r²SCAN predicts that an O atom (bonded to 2 In and 1 Zn; 3.28 Å from the defect) at an O vacancy holding one H (charge +1; as H on metal; the missing O was bonded to 2 In and 2 Zn; nearest metals Zn at 1.9 Å, Zn at 1.9 Å, In at 2.1 Å, In at 2.5 Å and Zn at 3.7 Å) in amorphous In-Ga-Zn-O (In:Ga:Zn = 3:1:1) (remark: such values missed their lab check; a learned potential made the glass) has a quadrupole coupling C_Q of ¹⁷O of 3.54 MHz and a field-gradient asymmetry η of 0.38.
rev-vdW-DF2 gives the reaction HCHO* → HCO* + H* on Rh(111) precovered with 11.9 F per nm² (1.01 nm² cell) (remark: this method missed its lab check on clean surfaces' barriers; the barrier may be too high, as the path starts above the reactants' lowest state; only an estimate, as no saddle converged) an activation barrier from the adsorbed reactant of 1.40 eV and an energy of the transition state less that on the clean surface, both relative to the gas of 1.17 eV.
optB88-vdW//rev-vdW-DF2 gives the reaction iPr-amd* → CH3CH(CH3)NC(CH2)NCH(CH3)CH3* + H* on Al/Cu-terminated η2-CuAl(001) (axes b < c < a) (iPr-amd: N,N'-diisopropylacetamidinate) (remark: the same calculation in rev-vdW-DF2 missed its lab check) an activation barrier from the adsorbed reactant of 1.43 eV.
PBE0-D3(BJ)//ωB97X-D3(BJ) gives the gas-phase conversion of Si(OCH3)2(OH)2 to Si(OCH3)(OH)3 via protonolysis by H2O with release of CH3OH a reaction enthalpy at 298 K of 2.4 kJ/mol.
GGA-PBEsol predicts that the band of the O-H stretch of weakly hydrogen-bonded OH bonded to Zr (one mode per cell) at the reacting site after the step O-HfCl3* + H2O → O-HfCl2(OH)* + HCl (earlier: HfCl4 binds at O-H and loses Cl as HCl) on hydroxylated monoclinic ZrO2(-111), with 4.5 bridging OH per nm² (1.3 nm² cell) (remark: not checked against measurements; the product may have lower forms; rough, from few k-points) has an infrared intensity (per cell, summed over both in-plane directions) of 96 km/mol.
HSE gives Co on Zr's site in free-standing monolayer 1T-ZrS2 (remark: a hybrid suits the metal reservoir poorly; a lower bound, as the guest's own compounds aren't counted; not checked against measurements) a formation energy when neutral (Zr-rich, with Co from hcp Co) of 5.42 eV and a formation energy when neutral (S-rich, with Co from hcp Co) of 0.13 eV.
rev-vdW-DF2 gives the reaction CoH(PF3)4* → Co(PF3)4* + H* on Co/Si-terminated CoSi(100) precovered with 5.1 P per nm² (1.56 nm² cell) (remark: this method missed its lab check on clean surfaces' barriers) an activation barrier from the adsorbed reactant of 0.95 eV and an energy of the transition state relative to the gas-phase reactant of 0.39 eV.
rev-vdW-DF2//r2SCAN+rVV10 gives acetic acid adsorbed on a free monolayer of MoSe2 (undissociated, 0.66 molecules/nm²) (remark: not checked against measurements) an adsorption energy (negative if bound) of -0.27 eV.